Computed values

1. reaction Ni(acac)2* + H* → Ni(acac)* + Hacac* on Si-terminated NiSi2(111), Hacac: acetylacetone (enol), acac: acetylacetonate: RPBE//rev-vdW-DF2 (remark: the path may rise further; only an estimate, as no saddle converged) activation energy E_a (reference: reactants adsorbed separately) 1.44 eV
2. bond scission of adsorbed CH3C(O)O that gives CH2C(O)O* and H* on iridium (211): optB88-vdW//rev-vdW-DF2 (remark: the same calculation in rev-vdW-DF2 missed its lab check) E_TS − E_IS, with the adsorbed reactant as initial state 1.50 eV
3. RuO4 on amorphous SiO2 with fluorine at 4.1 per nm², coverage 0.69 per nm², intact: HSE06-D3//r²SCAN+rVV10 (remark: not checked against measurements; one small patch, and a learned potential made the glass; the surface is metastable, as it has a lower form) energy of adsorption, negative when adsorption is favorable -0.61 eV
4. MoN [#62], migration of the silver interstitial, axes b < c < a: r2SCAN Bader charge of Ag in the lowest-energy configuration -0.51 e, magnetic moment of the silver atom in the minimum-energy configuration 0.0 Bohr magnetons, ΔV_rel (ground state) 23.9 Å3, closest Ag-Mo contact in the lowest-energy structure 2.43 Å, closest Ag-N contact in the lowest-energy structure 2.66 Å